When the gas-phase dissociation In(OMe)2⁻ → In(OMe)⁻ + OCH3 is calculated with ωB97M-V//ωB97X-D3(BJ) (remark: not checked against measurements), the dissociation energy D_0 is 3.54 eV.
We ran ωB97M-V//ωB97X-D3(BJ) on bond cleavage in gaseous AsHF2⁻ yielding AsHF⁻ and a neutral F atom (remark: not checked against measurements) and found that its dissociation energy D_0 is 4.21 eV.
We ran ωB97M-V//ωB97X-D3(BJ) on the gas-phase dissociation Nb(NtBu)F2⁺ → Nb(NtBu)F⁺ + F (remark: not checked against measurements) and found that its dissociation energy D_0 is 5.60 eV.
We ran ωB97M-V//ωB97X-D3(BJ) on formation of the H⁺ fragment ion from gaseous ZnHBr⁺ by neutral loss of ZnBr (remark: not checked against measurements) and found that its dissociation energy D_0 is 6.37 eV.
We ran ωB97M-V//ωB97X-D3(BJ) on the gas-phase dissociation Mo(NtBu)2(NH2)⁻ → Mo(NtBu)2 + NH2⁻ (remark: not checked against measurements; a ground state's spin is unsure) and found that its dissociation energy D_0 is 4.63 eV.
We ran ωB97M-V//ωB97X-D3(BJ) on the dissociation of gaseous AlH(OSiH3)⁻ into AlH⁻ and SiH3O (remark: not checked against measurements) and found that its dissociation energy D_0 is 5.48 eV.
We ran ωB97M-V//ωB97X-D3(BJ) on bond cleavage in gaseous YCl3(AsH3)⁻ yielding YCl2(AsH3)⁻ and a neutral Cl atom (remark: not checked against measurements; a ground state's spin is unsure) and found that its dissociation energy D_0 is 5.36 eV.
We ran ωB97M-V//ωB97X-D3(BJ) on the gas-phase dissociation nBuSH⁺ → CH3CH2CH2CH2S⁺ (rearranged) + H (parent molecule: 1-butanethiol) (remark: not checked against measurements) and found that its dissociation energy D_0 is 0.83 eV.
When the gas-phase dissociation Co(EtCp)2⁻ → Co(EtCp) + EtCp⁻ is calculated with ωB97M-V//ωB97X-D3(BJ) (remark: not checked against measurements), the dissociation energy D_0 is 2.77 eV.
We ran ωB97M-V//ωB97X-D3(BJ) on the gas-phase dissociation VO(NH2)3⁻ → V(NH2)3 + O⁻ (remark: not checked against measurements; unsure, as CCSD(T) disagrees) and found that its dissociation energy D_0 is 5.67 eV.
We ran ωB97M-V//ωB97X-D3(BJ) on the fragmentation of gas-phase Mo(CO)3(PF3)⁺ to CO⁺ and neutral Mo(CO)2(PF3) (remark: not checked against measurements; far from the other functionals) and found that its dissociation energy D_0 is 7.86 eV.
We ran ωB97M-V//ωB97X-D3(BJ) on the gas-phase dissociation Ir(C5Me5)(C2H4)⁺ → Ir(C5Me5)⁺ + C2H4 (remark: not checked against measurements) and found that its dissociation energy D_0 is 2.47 eV.
When the gas-phase dissociation thd⁺ (rearranged) → (CH3)3CCCHC(O)C(CH3)3 + O⁺ (parent molecule: the neutral radical of the 2,2,6,6-tetramethyl-3,5-heptanedionato ligand) is calculated with ωB97M-V//ωB97X-D3(BJ) (remark: not checked against measurements), the dissociation energy D_0 is 13.15 eV.
We ran ωB97M-V//ωB97X-D3(BJ) on the gas-phase dissociation GaCl2(dmae)⁺ → GaCl2⁺ + dmae (dmae: 2-dimethylaminoethoxo) (remark: not checked against measurements) and found that its dissociation energy D_0 is 3.84 eV.
We ran ωB97M-V//ωB97X-D3(BJ) on removal of one neutral fluorine atom from ReOF⁺ in vacuum to leave ReO⁺ (remark: not checked against measurements; a ground state's spin is unsure) and found that its dissociation energy D_0 is 5.23 eV.
We ran ωB97M-V//ωB97X-D3(BJ) on the gas-phase dissociation V(OMe)⁻ → V + OCH3⁻ (remark: not checked against measurements; a ground state's spin is unsure) and found that its dissociation energy D_0 is 2.99 eV.